We ran r2SCAN, against HSE06's band edges on interstitial Fe in Zn2TiO4 (space group P4322) and found that its trap depth of the deepest defect level, relative to the nearest band edge is 1.52 eV.